According to PBEsol, a TiIr5(0 1 0) slab (Cmmm, no. 65) (11.6 Å slab) has a specific surface energy of 3.02 J m⁻².

At the DD-RSH-CAM level, Bi on the Cd site (next to 4 S) in Cd2Zn4S5Se (Pm, no. 6) (1/4 substitution) shows a theoretical occupied-unoccupied gap of 0.906 eV, a net spin magnetisation per cell of 1 Bohr magnetons and a maximum local spin moment of 0.285 Bohr magnetons.

According to r2SCAN+D3(BJ)+SOC, the (11-20) surface of HfAuZn4 (P6/mmm) (4.3 Å film) has an E_vac − EF of 4.32 eV.

At the r2SCAN level, a PaCl4(0 0 1) slab (I41/amd, no. 141) (7.5 Å slab) shows a maximum local spin moment of 1.104 Bohr magnetons.

At the PBEsol level, Zr5Zn4Ga (P4/mmm, no. 123) shows a theoretical band-gap energy of 0.00 eV.

At the HISS level, CoNiCu2 (P-6m2) (remark: doubtful: the cells may be in different spin or electronic states, so their differences needn't come from the stated change) shows a density of states within about 0.2 eV of the Fermi energy of 0.355 states/eV per atom, a DOS spin polarization near EF of -45.58 % and a maximum local spin moment of 2.061 Bohr magnetons.

At the PBEsol level, the (10-10) surface of Nb2Co3Al (P63/mmc) (12.6 Å film) shows a density of states within about 0.2 eV of the Fermi energy of 1.252 states/eV per atom.

According to r2SCAN, a NbCu2(10-10) slab (P63/mmc, no. 194) (12.5 Å slab) has a density of states within about 0.2 eV of the Fermi energy of 1.033 states/eV per atom.

At the LDA level, the neutral Al self-interstitial in BaAl2S4 (P4/nbm, no. 125) (28-atom simulation cell, with respect to the elemental phases) (remark: doubtful: it includes the strain energy of another functional's geometry) shows a ΔEf of 2.41 eV.

At the PET-OMAD-S (machine-learned potential) level, a Ru4RhAl5(1 1 0) slab (P4/mmm, no. 123) (8.4 Å slab) shows a specific surface energy of 2.32 J m⁻².

At the PBEsol+DMFT level, Ti2VTa3Ge3 (Amm2) shows a largest long-lived d-shell local moment in the paramagnetic state of 0.447 Bohr magnetons, a largest unscreened (instantaneous) d-shell local moment of 1.886 Bohr magnetons and a quasiparticle mass enhancement of 1.219.

According to r2SCAN, a Pt3Ni(11-20) slab (R-3m, no. 166) (5.4 Å slab) has an E_vac − EF of 5.19 eV.

According to MS-B86bl, a Sc3AuO6(1 0 0) slab (P-1, no. 2) (12.7 Å slab) has a theoretical band-gap energy of 2.35 eV.

At the PBEsol level, lithiotantite (LiTa3O8) shows an electron effective mass m* of 1.67 m_e.

According to r2SCAN+rVV10, Hg4ZnSe2Te3 (R3m, no. 160) (remark: doubtful: it includes the strain energy of another functional's geometry) has a formation energy of -0.23 eV/atom.

According to PBEsol, neutral antisite Mg on the Co sublattice in Mg2CoH5 (P4/nmm, no. 129) (32-atom simulation cell, with respect to the elemental phases) has a ΔEf of 4.11 eV.